Calculated properties

tetragonal TiTa4Ni3 [#140] by PBE -> ΔE_f -0.16 eV atom⁻¹
monoclinic Nb4SeTe7 [#6] by LDA (remark: doubtful: it includes the strain energy of another functional's geometry) -> ΔE_f -0.50 eV atom⁻¹
hexagonal TaSi2 [#191] by MACE-MPA-0 (machine-learned potential) -> ΔE_f 0.03 eV atom⁻¹ [observed: TaSi2 (hexagonal, P6222): formation enthalpy -28.5 kcal/mol (298 K)]
orthorhombic Al4TeSeP2 [#42] by SCAN (remark: doubtful: it includes the strain energy of another functional's geometry) -> ΔE_f -0.15 eV atom⁻¹
trigonal KAgBr2 [#164] by rSCAN (remark: doubtful: it includes the strain energy of another functional's geometry) -> ΔE_f -1.24 eV atom⁻¹
orthorhombic Cd2CuO3 [#71] by PBE -> ΔE_f -0.78 eV atom⁻¹
Dy2RhCoZn2 [Pnma] by PBE -> ΔE_f -0.50 eV atom⁻¹
trigonal Mg3ZnS4 [#156] by LDA -> ΔE_f -1.35 eV atom⁻¹
rhombohedral Nb8C5 [#166] by AM05 (remark: doubtful: it includes the strain energy of another functional's geometry) -> ΔE_f -0.60 eV atom⁻¹
monoclinic W3Ru2Si10 [#12] by revTPSS (remark: doubtful: it includes the strain energy of another functional's geometry) -> ΔE_f -0.47 eV atom⁻¹
rhombohedral Ag2MnV3O8 [#160] by LAK (remark: not the ground state; doubtful: it includes the strain energy of another functional's geometry) -> ΔE_f -2.05 eV atom⁻¹
trigonal GeBi4Te7 [#164] by PET-MAD-S 1.6 (machine-learned potential) (remark: doubtful: it includes the strain energy of another functional's geometry) -> ΔE_f -0.23 eV atom⁻¹ [observed: formation enthalpy -0.2001 eV/atom (298 K, EMF)]
orthorhombic KScHf2O6 [#38] by PBEsol -> ΔE_f -3.22 eV atom⁻¹
tetragonal KNa2BN2 [#139] by PET-OMat-S (machine-learned potential) -> ΔE_f -0.56 eV atom⁻¹
hexagonal Ba3ReH7 [#194] by rVV10 (remark: doubtful: it includes the strain energy of another functional's geometry) -> ΔE_f -0.39 eV atom⁻¹
tetragonal CrSO6 [#99] by PBEsol -> ΔE_f -1.06 eV atom⁻¹